{"formula": "a-Ta0.7Zr0.3O2.35", "xc": "r2SCAN+rVV10", "remark": "a learned potential made the glass; this method failed its lab check; its conductivities tend to be low", "AF thermal conductivity at 100 K [W/m·K]": 0.382, "AF thermal conductivity at 150 K [W/m·K]": 0.523, "AF thermal conductivity at 200 K [W/m·K]": 0.625, "AF thermal conductivity at 250 K [W/m·K]": 0.700, "AF thermal conductivity at 400 K [W/m·K]": 0.827, "AF thermal conductivity at 500 K [W/m·K]": 0.868}